Calculated properties

Calculations on Ba3 Nb1 O9 Sr1 Ta1 (P3m1) with DFT (PBEsol) (remark: doubtful: the cell and its end members may not have kept one structure) yield an energy relative to the composition-weighted average of Ba3SrTa2O9 and Ba3SrNb2O9 in their P-3m1 forms of -0.170 meV per atom.